{"compound": "a single Au adatom on Ta(110) under 1.5% of biaxial tension", "method": "r²SCAN+rVV10", "distance to the nearest Ta atom (at its lowest site) [Å]": 2.67, "height above the clean surface's outermost atom (at its lowest site) [Å]": 1.99, "Bader charge (at its lowest site) [e]": -0.75, "magnitude of its Hirshfeld spin moment (at its lowest site) [μB]": 0.00}